First-principles data

## B diffusion along the coincidence interface of Ir(111) with Si-terminated 3C-SiC(111), 4:3 surface unit cells, twist angle 30°, in-plane strain in SiC of 1.9% and 1.9%
RPBE results
remark: the same calculation in r2SCAN missed its lab check; an idealized interface
energy of substitutional B above the most favourable B configuration there: 1.12 eV
energy of B in the interstitial position above its ground-state configuration there: 0.00 eV